## Sn<sub>4</sub>Se<sub>4</sub>S (space group Cm, monoclinic)
DFT-HSE06 results
calculated band gap: 0.00 eV